First-principles data

We ran r²SCAN+rVV10 on the reaction O-H* + Sn(tBu)(NMe2)3 → O-Sn(tBu)(NMe2)2* + HNMe2 (first ligand exchange) on hydroxylated α-Al2O3(0001), with 15.3 bridging OH per nm² (1.37 nm² cell) (remark: so low a frequency is only rough) and found that its lower limit on ν_i of the TS imaginary mode is 140 1/cm. We ran DD-PBE0 on HSE06 geometries on the complex formed by N replacing O and an interstitial H atom in cubic yttrium oxide (charge -1, spin 1/2, about C1 symmetry, nucleus: H with 1 N at 1.03 Å and 3 Y at 2.37 to 2.53 Å, part of the defect, 2.53 Å from the atom with the most spin) (remark: this charge is never the stable one) and found that its isotropic ¹H HFCC a_iso is -0.39 MHz, its ¹H anisotropic hyperfine constant b (A∥ = a + 2b) is 0.90 MHz and its Voronoi spin population of the atom is 0.002 electrons. We ran optB86b-vdW on r²SCAN geometries on Re on Mo's site in Mo3Al in Pm-3n (remark: not checked against measurements) and found that its solution energy of Re relative to bulk Re and bulk Mo is 0.09 eV. We ran rev-vdW-DF2//r²SCAN+rVV10 on the ligand transfer F* + SiBr4 → Br* + SiFBr3, which hands Br to a top In atom (originally bonded to 3 O and 3 F) on fluorinated bixbyite In2O3(111) with 3.4 F/nm² (surface unit cell of 1.78 nm²) (remark: not checked against measurements) and found that its ΔE (separated reactants → separated products) is -1.02 eV, its reaction energy with products still adsorbed, relative to the separated reactants is -1.44 eV and its desorption energy of the gaseous reaction product is 0.42 eV. We ran DD-r²SCAN on the complex formed by P replacing Si and an interstitial N atom in 4H-silicon carbide (most stable geometry for each charge state) (remark: not checked against measurements) and found that its minimum principal component of the elastic dipole tensor for q = 0 (positive = expansive) is -1.8 eV, its P_2 (q = 0), elastic dipole tensor eigenvalue with P_1 ≤ P_2 ≤ P_3 (positive for expansion) is 3.0 eV and its largest principal value of the elastic dipole tensor in charge state 0 (positive for lattice expansion) is 34.6 eV. We ran r²SCAN+rVV10 on a single Pt adatom on Mo(110) with both in-plane lattice constants reduced by 1.5% (remark: not checked against measurements) and found that its adatom migration barrier for hopping in the most favorable direction is 0.594 eV. We ran transition-state theory with Eckart tunneling on r²SCAN-D4//ωB97X-D3(BJ) on the gas-phase abstraction by OH from Rh(EtCp)(CO)2 giving Rh(cyclo[C(CH2CH2)CHCHCHCH])(CO)2 and H2O (remark: not checked against measurements) and found that its log10 of the high-pressure-limit rate constant (cm³ molecule⁻¹ s⁻¹) at 100 °C is -9.8, its log10 of the high-pressure-limit rate constant (cm³ molecule⁻¹ s⁻¹) at 200 °C is -10.4, its log10 of the high-pressure-limit rate constant (cm³ molecule⁻¹ s⁻¹) at 300 °C is -10.9 and its log10 of the high-pressure-limit rate constant (cm³ molecule⁻¹ s⁻¹) at 400 °C is -11.2. We ran r2SCAN on the Ar-doped (10-12)[1-210] symmetric tilt GB in hcp Ru (1 solute atom per 0.69 nm²) (remark: this method missed its lab check) and found that its solute binding energy at the most stable site relative to a substitutional site in bulk Ru, negative if bound is -1.56 eV. We ran optB88-vdW//rev-vdW-DF2 on the reaction COH* → CO* + H* on Rh(100) (remark: the same calculation in rev-vdW-DF2 missed its lab check) and found that its activation energy from the adsorbed reactant is 0.97 eV. We ran HSE06 ΔSCF on r²SCAN+rVV10 geometries on an F atom (bonded to 2 Zn of the surface) of reacted NF3 (split into FN (on O) and 2 × F (on Zn)) on ZnO(10-10) (wurtzite, clean surface) (at a coverage of 0.75/nm²) (remark: not checked against measurements; other products may be lower) and found that its F 1s core-level shift (CLS) from the line of F bound to N in gas-phase NF3 is -5.97 eV. When near-interfacial V_O in an amorphous La2O3/SiO2 bilayer, both layers amorphous (at a depth of 1.8 Å in amorphous La2O3 from interface 1) is calculated with HSE06 (remark: one site in one model; a metastable level; the glass itself may hold the carrier; the defect moves or rebonds away from this site; a nearby site is lower; a lower state of another sort isn't counted; a lower structure may be missing; this method missed its lab check), the defect level (+2/+1) above E_V of a-La2O3 is 4.52 eV. When Si-O bond breaking by HF2⁻(aq) in SiO2 modeled as a Si(OSiH3)(OH)2-OSiH3 cluster (explicit solvation by 2 further H2O, 1 mol dm⁻³ etchant, by an associative mechanism) is calculated with PBE0-D3(BJ)/SMD//B3LYP-D4 (remark: this method missed its lab check), the ΔG_RC relative to isolated reactants (T = 25 °C) is 8.3 kJ mol⁻¹, the ΔG_TS1 relative to the sum of the isolated reactants (Si–F bond making, T = 25 °C) is 51.9 kJ mol⁻¹, the ΔG of the first intermediate (adduct) vs. separated reactants at 25 °C is 35.7 kJ mol⁻¹, the ΔG(separated reactants → adduct Int2) at 25 °C is 40.2 kJ mol⁻¹, the Gibbs energy ΔG of the Si–O bond-breaking transition state TS3 at 25 °C referenced to infinitely separated reactants is 43.7 kJ mol⁻¹ and the product-complex free energy at 25 °C, referenced to the free reactants is 10.3 kJ mol⁻¹. When a single Si adatom on TiN(111), with a full layer of F in the places of the next N is calculated with r²SCAN+rVV10 (remark: the adatom is metastable, as it's lower once it enters or rearranges the surface; functionals disagree on its spin; an idealized termination), the closest F separation at the energetically most favourable adsorption site is 1.73 Å, the elevation above the unadsorbed surface's outermost atom at the energetically lowest site is 1.01 Å, the Bader charge in the ground-state adsorption site is 0.21 e and the size of the adatom's Hirshfeld spin moment at its lowest-energy binding site is 0.00 Bohr magnetons. We ran r²SCAN ΔSCF on r²SCAN+rVV10 geometries on a Cl atom (bonded to Mo; accepting 2 H bonds from O) of intact adsorbed MoO2Cl2 on hydroxyl-terminated monoclinic HfO2 (-111) (terminal OH: 2.3 nm⁻², bridging OH: 2.3 nm⁻², H2O: 2.3 nm⁻²) (at a coverage of 0.76/nm²) (remark: its lab check passed, but had no case like this; a bond of the surface opens) and found that its Cl 2p3/2 BE (vs. E_vac of the adsorbate-free surface, one-point calibration to experiment) is 203.04 eV. We ran HSE06 on the complex formed by N replacing O and a Mg-site vacancy in magnesium oxide in Fm-3m, #225 (spin-1/2 center with charge 0, near-Cs symmetry) (remark: this charge is never the stable one) and found that its net spin magnetization summed over all Mg sites is 0.04 electrons, its net spin magnetization summed over all N sites is 0.70 electrons and its net spin magnetization summed over all O sites is 0.26 electrons. When Na replacing Al in wurtzite aluminum nitride in P6_3mc, #186 (charge +1, spin 3/2, about C3v symmetry, nucleus: Al with 4 N at 1.87 to 1.91 Å, 1.91 Å from the atom with the most spin, mean of 3 alike) is calculated with r²SCAN on HSE06 geometries (remark: the isotropic part lacks core polarization), the isotropic component of the aluminum-27 hyperfine interaction is -7.81 MHz and the axial part b of the aluminum-27 hyperfine interaction (A∥ = A_iso + 2b) is 0.32 MHz. We ran LAK on r²SCAN geometries on heavily doped AlSb (F-43m) with 1.56% substitution of Al by Zn ([Zn] = 2.7×10²⁰ cm⁻³) (non-SOC calculation, ordered array of charge-neutral dopants, undoped r2SCAN+rVV10 cell parameters) (remark: the same calculation in HSE06 missed its lab check) and found that its optical effective mass of holes m*_opt is 0.420 m₀ and its unscreened Drude plasma energy is 0.937 eV. We ran transition-state theory with Eckart tunneling on ωB97M-V//ωB97X-D3(BJ) on the gas-phase oxidative addition RhCl3 + CH3CH2I → Rh(C2H5)Cl3I (remark: this method missed its lab check on rates; a ground state's spin is unsure; needs a change of spin, so may be far slower; another path, which needs no crossing of spins, may set the rate; may be far slower at low pressure; backside and radical paths weren't searched) and found that its log10 reaction probability per collision (100 °C, triplet channel, high-pressure limit) is -10.8, its log10 reaction probability per collision (200 °C, triplet channel, high-pressure limit) is -9.5, its log10 reaction probability per collision (300 °C, triplet channel, high-pressure limit) is -8.6 and its log10 reaction probability per collision (400 °C, triplet channel, high-pressure limit) is -8.0. We ran HSE06 on H_i in the interfacial region of HfSiO4 on Si(001) (d = 7.9 Å into Si, interface 2, lower Si (001)/HfSiO4, q = +1: bonded to 2 Si, q = -1: bonded to 1 Si) (remark: one site in one model; this method missed its lab check) and found that its isotropic part of the 29Si hyperfine tensor at the atom with the largest spin, charge state 0 is -135.7 MHz. We ran RPBE//rev-vdW-DF2 on the reaction Al(C2H5)Cl2* → AlCl2* + C2H5* on Al/Ru-terminated RuAl(110) (remark: this method puts whole depositions too far uphill) and found that its reaction energy E_rxn, non-interacting separate adsorbates is 0.07 eV. When Al(CH3)2F* → Al(CH3)2* + F* on the Al-terminated D0₂₃ ZrAl3(110) surface is calculated with r²SCAN+rVV10//rev-vdW-DF2 (remark: this method puts whole depositions too far uphill), the reaction energy E_rxn, non-interacting separate adsorbates is 0.33 eV. When SiHCl3* → SiHCl2* + Cl* on Co/Si-terminated CoSi(100) with 3.4 preadsorbed CO per nm² (1.17 nm² surface supercell) is calculated with harmonic transition-state theory on r²SCAN+rVV10//rev-vdW-DF2 (remark: the same calculation in rev-vdW-DF2 missed its lab check on clean surfaces' barriers; an adsorbed state may be short-lived; only an estimate, as no saddle converged; the slab's lower magnetic state isn't used), the decadic logarithm of the forward rate coefficient in s⁻¹ at 200 °C is 9.0, the decadic logarithm of the forward rate coefficient in s⁻¹ at 300 °C is 9.6 and the decadic logarithm of the forward rate coefficient in s⁻¹ at 400 °C is 10.1. We ran r²SCAN+rVV10 on the band of the bend of OH bonded to Si (mixed with the Si-O stretch of OH bonded to Si; 2 modes per cell) at the reacting site before the step O-H* + Hf(NEtMe)4 → O-Hf(NEtMe)3* + HNEtMe on Si(100)-(2×1):H,OH (one of each per dimer, OH at the same end of every dimer in a row) (1.2 nm² supercell) (remark: not checked against measurements) and found that its infrared intensity per cell for polarization perpendicular to the surface is 28 km/mol. When gaseous BMe3(OMe2) (name: (dimethyl ether)trimethylboron) is calculated with PBE0-D3(BJ)//ωB97X-D3(BJ) (remark: not checked against measurements), the IE_v is 9.44 eV and the first adiabatic ionization energy is 8.16 eV.